r2SCAN gives the Σ13 (001) twist grain boundary in fcc Rh a minimum Rh-Rh distance of 2.42 angstrom.